DFT results

Ti2Hf2S7Se in Cm, no. 8
functional: r2SCAN meta-GGA
mass density: 4.809 g/cm3
mean NN distance: 2.434 Å
unit-cell parameter a: 12.26 Å
unit-cell edge length b: 7.343 Å
c lattice constant: 7.030 Å
conventional unit cell angle β: 124.4 °